First-principles data

Formula & Space group & Case & Functional & Density of states within about 0.4 eV of the Fermi level [states/eV per atom] \\
\hline
Sn6C5Ge & P3m1 & - & rVV10 & 0.195 \\
RuTiSr2O6 & P4/mmm & neutral O vacancy (next to 2 Ti), supercell of 30 atoms & DFT-PBE & 0.325 \\
Al3CuPt & P-3m1 & neutral Pt interstitial, supercell of 30 atoms & LAK & 0.193 \\
ordered NiGa0.25Al0.75 & P4/mmm & In on the Al site (site 1 of 2), dopant: In, 16.7% & SCAN & 0.429 \\
rock-salt InSe & Fm-3m & - & DFT-PBE & 0.451 \\
PbAu2P2 & Cmcm & S on the P site, on 1 of 12 sublattice sites & DFT-PBE & 0.339 \\
Sr2TiMoO6 & I4/m & Al substituting for Ti, 1 in 4 & DFT-r2SCAN & 0.327 \\
AlB2-type ZrB2 & P6/mmm & neutral Zr vacancy, 24-atom cell & DFT-PBEsol & 0.187 \\